Calculated properties

Crystal  Symmetry  Case  Theory  Net spin on all the Al atoms [electrons]  Net spin on all the Ir atoms [electrons]  Net spin on all the O atoms [electrons]
α-Al$_{2}$O$_{3}$  R$\bar{3}$c, rhombohedral  iridium incorporated on the aluminum sublattice, charge state +1, total spin 1/2, approximate point group C3  PBEsol on HSE06 geometries  0.02  0.62  0.36